Computed values

* AlN₂Sc (space group Pmmm, No. 47): r2SCANh calculated Eg 1.71 eV
* In2NP (space group P3m1): PET-OMAD-S (machine-learned potential) (remark: without LO-TO splitting) highest optical phonon frequency at Γ 524 1/cm
* CrNi₄ (space group I4/m, No. 87): RPA@r2SCAN ΔEf 0.01 eV per atom
* AlIn₆N₇ (space group I4̄m2, No. 119): PET-MAD-S 1.6 (machine-learned potential) shear modulus (VRH average) 61.64 GPa, VRH Young's modulus 162.2 GPa, C11 252.0 GPa, C12 62.12 GPa, C13 124.8 GPa, C33 194.8 GPa
* Cd₂S₂Se₃Zn₃ (space group Imm2, No. 44), -1.5% uniaxial strain parallel to [010]: DFT (r2SCAN) d_max from S to its first coordination shell 2.534 Å, mean strain normal to the load axis 0.466 %
* AlBN₂ (space group Pmc2₁, No. 26), biaxially strained by -3.6% in the (100) plane: PET-OMat-S (machine-learned potential) cell volume per atom 7.8 A^3/atom
* AlGa₄P₅ (space group R3m, No. 160): DFT (LDA) (remark: doubtful: it includes the strain energy of another functional's geometry) ΔEf -0.45 eV per atom
* Mo₂P₃ (space group P6̄m2, No. 187), biaxially strained by +2.25% in the (0001) plane: DFT (LDA) mean density of states in a window of roughly ±0.2 eV centred on EF 0.206 states/eV per atom, E_strained − E_unstrained 12.34 meV/atom, direction-averaged in-plane stress σip (positive for tension) 5.808 GPa
* BaCaCuLa₂ (space group P4/mmm, No. 123): DFT-PBEsol C33 51.49 GPa, C44 13.27 GPa, directionally averaged bare plasma frequency 2.594 eV, basal-plane Drude plasma energy ħω_p 2.427 eV, free-carrier plasma energy in the c direction 2.899 eV, orientation-averaged ρλ product 21.46 10⁻¹⁶ Ω m²
* HNSr (space group I4mm, No. 107): WC conduction-band effective mass 0.28 m₀
* H₂Na₂SSe (space group Pm, No. 6): rSCAN (remark: doubtful) orientationally averaged effective hole mass (harmonic average) 0.785 m₀
* Cd₃S₄Sr (space group P4/mmm, No. 123): DFT-PBEsol (remark: without LO-TO splitting) highest optical phonon frequency at Γ 293 1/cm
* magnesium aluminate spinel, +1.2% uniaxial strain parallel to [111]: LMBJ calculated direct band gap 7.596 eV
* thallium hexafluorophosphate (space group R3̄m, No. 166), biaxially strained by +1.6% in the (0001) plane: TASK calculated Eg 8.79 eV
* Cd₆S₂Se₃Te (space group Cm, No. 8): DFT-PBEsol calculated Eg 0.18 eV
* As₂BaHfO₈ (space group C2/m, No. 12): DFT-PBEsol cell volume per atom 15.8 A^3/atom
* Hf2InB2 (space group Cmmm), on the lattice of Ti2InB2: DFT-PBEsol mean density of states in a window of roughly ±0.2 eV centred on EF 0.266 states/eV per atom, directionally averaged bare plasma frequency 4.691 eV, orientation-averaged ρλ product 14.66 10⁻¹⁶ Ω m²
* Cu₂P₂PbSr (space group P3̄m1, No. 164): DFT-PBEsol bulk modulus K 79 GPa
* RbAsSe3 (space group Immm): DFT (r2SCAN) cell volume per atom 32.9 A^3/atom
* CuHfTi (space group I4mm, No. 107), -1.5% uniaxial strain parallel to [100]: DFT (r2SCAN) mean density of states in a window of roughly ±0.2 eV centred on EF 0.489 states/eV per atom, mean Fermi velocity ⟨vF⟩ 3.597 10⁵ m/s, E_strained − E_unstrained 1.653 meV/atom, applied uniaxial stress (σ > 0 for tension) -2.237 GPa
* BiMgO₃ (space group R3̄, No. 148): hybrid DFT (HSE06) ΔEf -1.57 eV per atom
* ScRhGa5 (space group P4/mmm): DFT-PBEsol (remark: without LO-TO splitting) highest optical phonon frequency at Γ 266 1/cm
* CuIn₃P₂S₂ (space group P4̄m2, No. 115): DFT (r2SCAN) ΔEf -0.50 eV per atom
* SeTi₂ (space group P6₃/mmc, No. 194), biaxially strained by -2.4% in the (0001) plane: DFT (r2SCAN) softest optical mode frequency at q = 0 (negative if unstable) 98.96 1/cm